{"compound": "AlN", "space_group": "P63mc", "system": "ordered alloy with Sn on 1 of 8 Al sites, wurtzite structure, neutral Al7SnN8 cell of symmetry P3m1, in tension along [0001], other stresses relaxed", "method": "DFT-r2SCAN", "remark": "run without spin, though a magnetic state lies lower at the highest stress", "strain perpendicular to both the pulling direction and [2-1-10] at 11.9% axial extension [%]": -1.6, "strain perpendicular to both the pulling direction and [2-1-10] at 12.5% axial extension [%]": -1.6}